Task: estimate the HISS result for WRu2Ni [I4/mmm] (remark: doubtful: it relaxed to a cell whose proportions differ from the given one's by over 8%).
Answer: atomic volume 13.1 Å3/atom

Task: estimate the MACE-MPA-0+D3(BJ) (machine-learned potential) result for LaInO3 [P63/mmc] (uniaxial strain ∥ [11-20]: -2%).
Answer: energy difference ΔE with respect to the unstrained lattice 2.450 meV per atom and uniaxial tensile stress (negative in compression) -2.472 GPa